Computed values

compound & space group & theory & result \\
\hline
potassium trifluoromanganate (KMnF$_3$) & #140 & r2SCAN+U & hole eff. mass (ab plane) 9.6 m₀; effective mass of holes in the c direction 19 m₀ \\
KAlSe$_2$ & #15 & r2SCAN+rVV10 & m$_h$* at 3° from [10−1] 0.72 m₀; m$_h$* at 20° from [101] 1.8 m₀; hole effective mass along b 5.0 m₀ \\
lithium metatantalate (LiTaO$_3$) & #160 & r2SCAN & hole eff. mass (ab plane) 1.6 m₀; effective mass of holes in the c direction 3.0 m₀ \\
NH$_4$Li(H$_2$PO$_4$)$_2$ & #14 & r2SCAN+rVV10 & m$_h$* at 9° from [101] 12 m₀; m$_h$* at 10° from [10−1] 45 m₀ \\
Fe2OF3 & Cmcm & r2SCAN+U & effective mass of holes in the c direction 3.1 m₀ \\
La$_4$Mn$_5$Si$_4$O$_{22}$ & #12 & r2SCAN+U & hole effective mass along b 4.2 m₀ \\
ZnNiMnO$_4$ & #91 & r2SCAN+U & hole eff. mass (ab plane) 1.3 m₀ \\
SrZnF$_6$ & #2 & r2SCAN & m$_h$* at 6° from [01−1] 1.4 m₀; effective mass of holes at 27° to the a-axis 4.5 m₀; m$_h$* at 12° from [1−1−1] 18 m₀ \\
Cs$_2$NbBrCl$_6$ & #2 & r2SCAN+rVV10 & effective hole mass m$_h$ parallel to [11−1] 1.4 m₀; effective mass of holes at 27° to the a-axis 11 m₀ \\
C$_{17}$H$_{13}$N$_3$O & #2 & r2SCAN+rVV10 & m* of holes at 4° from the normal to (001) 10 m₀; hole mass m$_h$ at 8° off the b-axis 45 m₀ \\
Ga$_2$TiO$_5$ & #4 & r2SCAN & hole effective mass along b 1.6 m₀; m$_h$* at 13° from [101] 2.4 m₀; m$_h$* at 8° from [10−1] 4.3 m₀ \\
Ca$_2$BiAlO$_6$ & #14 & r2SCAN & m$_h$* at 12° from [10−1] 3.1 m₀; m$_h$* at 24° from [101] 4.5 m₀; hole effective mass along b 5.3 m₀ \\